Computed values

At the HSE06 level, Cs4Li2MgHfAs4 (I-42m) shows a computed E$_{gap}$ of 1.64 eV.

At the HSE06 level, Ge$_{2}$MoN$_{4}$ (P$\bar{6}$m2, no. 187) shows a computed E$_{gap}$ of 1.20 eV.